Simulation summary

α-Al2O3 [R-3c], Cl on O's site next to Cl on O's site, charge +1, spin 1/2, about C1 symmetry, nucleus: Al with 6 O at 1.93 to 2.01 Å, 2.63 Å from the atom with the most spin by HSE (remark: this charge is never the stable one) -> quadrupole coupling eQVzz/h of ²⁷Al -3.93 MHz, field-gradient asymmetry η 0.10, net spin on the atom (in its Voronoi cell) 0.152 electrons, net s spin on the atom (in its PAW sphere) 0.025 electrons, net p spin on the atom (in its PAW sphere) 0.029 electrons, net d spin on the atom (in its PAW sphere) 0.017 electrons
AlN, S_N–V_Al complex, charge -1, spin 1/2, about C1 symmetry, nucleus: Al with 3 N at 1.86 to 1.88 Å and 1 S at 2.23 Å, 5.16 Å from the atom with the most spin by r²SCAN on HSE06 geometries -> quadrupole coupling eQVzz/h of ²⁷Al 7.70 MHz, net spin on the atom (in its Voronoi cell) 0.010 electrons